Simulation summary

* amorphous InGaZnO4 with a low mass density of 5.24 g cm⁻³, O atom (bonded to 2 Ga and 1 Zn; 2.67 Å from the defect) at an O vacancy holding one H (charge +1; as H on metal; the missing O was bonded to 2 Ga and 1 Zn; nearest metals Ga at 1.8 Å, Ga at 1.9 Å, Zn at 2.6 Å, Zn at 3.0 Å and Zn at 3.2 Å): LAK on r²SCAN geometries (remark: such values missed their lab check; a learned potential made the glass; the sign means little, as η is near 1) nuclear quadrupole coupling constant C_Q of ¹⁷O 4.76 MHz
* amorphous SiO2 with 4.1 OH/nm², TiI4 adsorbed, 1.45 nm² of surface per supercell: transition-state theory on rev-vdW-DF2//r²SCAN+rVV10 (remark: not checked against measurements; one patch of a glass that a learned potential made; the slab has a lower form) 150 °C rate constant for desorption as the intact molecule, as log10(k/s⁻¹) 12.5
* cubic Sn3Y, structure optimized with r2SCAN: r²SCAN + spin-orbit coupling + Boltzmann transport with a constant mean free path (remark: not checked against measurements) three-axis average of the transverse orbital MR at a field-mean free path product of 100 T nm 2.1 %, three-axis average of the transverse orbital MR at a field-mean free path product of 1000 T nm 49 %, orbital Δρ/ρ (B ∥ I, three-axis average, Bℓ = 100 T nm) 1.5 %, orbital Δρ/ρ (B ∥ I, three-axis average, Bℓ = 1000 T nm) 25 %
* Pt(111) + 11.2 O/nm² (adsorbed on the bare surface), periodic surface cell, 0.80 nm² in area: r²SCAN+rVV10 (remark: a rebuilt layer, which a real surface needn't reach; r2SCAN+rVV10's magnetism here may be an artefact) mean Bader charge before modification of surface Pt bonded to 2 O of the added atoms -0.05 e, ⟨q_Bader⟩ after modification, surface Pt coordinated by 2 added O 0.54 e, starting mean length of the surviving Pt–Pt back bonds at surface Pt to which 2 added O will be bonded 2.783 Å, dbb(Pt–Pt), mean over intact back bonds, after modification, surface Pt bonded to 2 added O 2.860 Å